Calculated properties

1. non-crystalline InGaZnO4 formed by cooling at 270 kelvin per picosecond, Zn atom (bonded to 4 O at 1.89 to 2.08 Å), defect-free, quenched sample 6: LAK on r2SCAN geometries (remark: such values missed their lab check; a learned potential made the glass; the sign means little, as η is near 1) C_Q(⁶⁷Zn) 34.6 MHz
2. a-In-Zn-O (cation ratio In:Zn = 1:3), Zn atom (bonded to 4 O; 3.31 Å from the defect) at interstitial H (charge -1; as a hydroxyl; nearest metals Zn at 2.3 Å, Zn at 2.5 Å, Zn at 2.6 Å, In at 2.7 Å and Zn at 3.0 Å): LAK on r2SCAN geometries (remark: such values missed their lab check; a learned potential made the glass; it may ionize in a larger cell; metals trap two of the electrons, and in HSE06 such forms are almost never as stable as charge +1) C_Q(⁶⁷Zn) 22.5 MHz
3. amorphous In-Ga-Zn oxide (In:Ga:Zn = 2:1:1), Zn atom (bonded to 4 O at 1.92 to 2.00 Å), defect-free, quenched sample 1: r2SCAN with semicore states (remark: such values missed their lab check; a learned potential made the glass) C_Q(⁶⁷Zn) -14.8 MHz
4. amorphous In-Ga-Zn oxide (In:Ga:Zn = 1:3:2), Zn atom (bonded to 5 O; 2.45 Å from the defect) at interstitial H (charge -1; as a hydroxyl; nearest metals Zn at 2.4 Å, In at 2.7 Å, In at 2.8 Å, Ga at 2.8 Å and Ga at 3.0 Å): HSE06 on r2SCAN geometries (remark: such values missed their lab check; a learned potential made the glass; it may ionize in a larger cell; metals trap two of the electrons, and in HSE06 such forms are almost never as stable as charge +1) C_Q(⁶⁷Zn) -17.8 MHz